Calculated properties

r2SCAN+rVV10 gives the etch step (*NH)(*O)2SiF + HCl(g) → (*NH)(*O)SiClF + *OH (HCl breaking the Si-O back bond; NH in place of one of the site's O neighbours) on α-cristobalite SiO2(101) with 4.9 single silanols per nm² (1.63 nm² cell) a slab HOMO energy vs. vacuum before the reaction step of -7.45 eV, a vacuum-aligned LUMO level of the starting slab of -1.46 eV and a change Δp in the outward component of the cell's electric dipole moment from the starting surface to the activated complex of -0.31 e Å.